First-principles data

Pb₆Cr₂O₉ (space group R32, No. 155) by r2SCAN meta-GGA => D_calc 8.67 g/cm³, E_compound − E_competing phases 359 meV atom⁻¹, cohesion energy 4.15 eV per atom
ScMn₂Fe₄Ga₂Ge₂Si₂ (space group Immm, No. 71) by r2SCAN meta-GGA => D_calc 6.88 g/cm³, cohesion energy 4.32 eV per atom, D(E_F) 0.25 per eV per atom
AlAsO4 (space group F-43m) by DFT (PBE) => D_calc 2.25 g/cm³, cohesion energy 5.07 eV per atom [lab value: AlAsO4 (trigonal, P3121): density 3.25 g/cm³ (298 K)]
Fe₆NiPd (space group R-3m, No. 166) by r2SCAN meta-GGA => D_calc 8.47 g/cm³, E_compound − E_competing phases 65 meV atom⁻¹, cohesion energy 4.60 eV per atom, D(E_F) 0.66 per eV per atom
elpasolite K₂LiAlF₆ (space group Fm-3m, No. 225) by DFT (PBE) => D_calc 2.95 g/cm³, E_compound − E_competing phases -19 meV atom⁻¹, cohesion energy 4.57 eV per atom [lab value: K2LiAlF6 (high-temperature form, P3m1): density 2.996 g/cm³ (single crystal, directly measured density)]
CuMnO(SO₄) (space group C2/c, No. 15) by r2SCAN meta-GGA => D_calc 4.17 g/cm³, E_compound − E_competing phases 79 meV atom⁻¹, cohesion energy 4.44 eV per atom, D(E_F) 0.21 per eV per atom
Ca₂TiTcO₆ (space group P2₁/c, No. 14) by r2SCAN meta-GGA => D_calc 4.69 g/cm³, E_compound − E_competing phases 2 meV atom⁻¹, cohesion energy 6.15 eV per atom
RbAg₂BaTe₄ (space group I4mm, No. 107) by r2SCAN meta-GGA => D_calc 6.02 g/cm³, E_compound − E_competing phases -2 meV atom⁻¹, cohesion energy 3.07 eV per atom, D(E_F) 0.25 per eV per atom
Th3Sn2Se8 (space group R-3m) by r2SCAN+rVV10 => D_calc 5.66 g/cm³, E_compound − E_competing phases 123 meV atom⁻¹, cohesion energy 5.10 eV per atom
RbAgSe (space group P-6m2) by r2SCAN+rVV10 => D_calc 5.20 g/cm³, E_compound − E_competing phases 9 meV atom⁻¹, cohesion energy 3.03 eV per atom
Os2ReO6 (space group P42/mnm) by DFT (PBEsol) => D_calc 11.46 g/cm³, D(E_F) 0.39 per eV per atom
La-123 (Ba₂LaCu₃O₇) by r2SCAN meta-GGA => D_calc 6.64 g/cm³, E_compound − E_competing phases 5 meV atom⁻¹, cohesion energy 5.07 eV per atom, D(E_F) 0.23 per eV per atom
U₂RuC₂ (space group I4/mmm, No. 139) by r2SCAN meta-GGA => D_calc 13.40 g/cm³, cohesion energy 6.82 eV per atom, D(E_F) 0.43 per eV per atom
Li₃AlMo₂O₆ (space group C2/m, No. 12) by r2SCAN+U => D_calc 4.95 g/cm³
MgZnS₂ (space group I-42d, No. 122) by r2SCAN meta-GGA => D_calc 3.03 g/cm³, E_compound − E_competing phases 26 meV atom⁻¹, cohesion energy 3.58 eV per atom
cubic pyrochlore Ca₂Os₂O₇ by r2SCAN meta-GGA => D_calc 7.02 g/cm³, cohesion energy 5.62 eV per atom
TiNbAl (space group P6₃/mmc, No. 194) by r2SCAN meta-GGA => D_calc 5.56 g/cm³, E_compound − E_competing phases -21 meV atom⁻¹, cohesion energy 5.27 eV per atom, D(E_F) 0.40 per eV per atom
LuYO₂Cl₂ (space group Pmmn, No. 59) by r2SCAN meta-GGA => D_calc 5.27 g/cm³, E_compound − E_competing phases 65 meV atom⁻¹, cohesion energy 6.11 eV per atom
ScFe₆Ga₆ (space group Immm, No. 71) by r2SCAN meta-GGA => D_calc 7.29 g/cm³, cohesion energy 3.97 eV per atom, D(E_F) 0.376 per eV per atom
KOCN (space group Ima2, No. 46) by r2SCAN meta-GGA => D_calc 2.11 g/cm³, cohesion energy 5.11 eV per atom
perovskite CeFeO₃ by r2SCAN+U => D_calc 6.77 g/cm³, E_compound − E_competing phases 51 meV atom⁻¹ [lab value: density 6.827 g/cm³ (perovskite, from unit-cell volume)]
Li₃NiMn₂F₁₂ (space group I4₁md, No. 109) by HSE06 hybrid DFT => D_calc 3.54 g/cm³
Y₅NiGa₂ (space group Fmmm, No. 69) by r2SCAN meta-GGA => D_calc 5.38 g/cm³, cohesion energy 4.33 eV per atom
BeCN₂ (space group I-4m2, No. 119) by DFT (PBE) => D_calc 2.11 g/cm³, E_compound − E_competing phases 11 meV atom⁻¹, cohesion energy 5.97 eV per atom
CsBaBi (space group P-62m) by r2SCAN+rVV10 => D_calc 5.47 g/cm³, E_compound − E_competing phases 88 meV atom⁻¹, cohesion energy 2.70 eV per atom
K₂Tl₂Al₃F₁₃ (space group P2₁/m, No. 11) by r2SCAN+rVV10 => D_calc 4.64 g/cm³, cohesion energy 4.85 eV per atom
Li6NbPS8 (space group P-42m) by r2SCAN meta-GGA => D_calc 2.12 g/cm³, E_compound − E_competing phases 21 meV atom⁻¹, cohesion energy 3.88 eV per atom
Rb₂ZrBr₄Cl₂ (space group I4/mmm, No. 139) by r2SCAN+rVV10 => D_calc 3.82 g/cm³, E_compound − E_competing phases 2 meV atom⁻¹, cohesion energy 3.82 eV per atom
Sc₃NiAl₃Si₂ (space group P-62m, No. 189) by DFT (PBE) => D_calc 3.67 g/cm³, E_compound − E_competing phases -39 meV atom⁻¹, cohesion energy 4.80 eV per atom, D(E_F) 0.45 per eV per atom
CaCoO3 (space group Pnma) by r2SCAN meta-GGA => D_calc 4.88 g/cm³, cohesion energy 5.02 eV per atom
WTeO6 (space group R-3) by r2SCAN+D4 => D_calc 7.06 g/cm³, E_compound − E_competing phases 21 meV atom⁻¹
InAl₄As₅ (space group P2₁, No. 4) by r2SCAN meta-GGA => D_calc 4.16 g/cm³, E_compound − E_competing phases 8 meV atom⁻¹, cohesion energy 3.68 eV per atom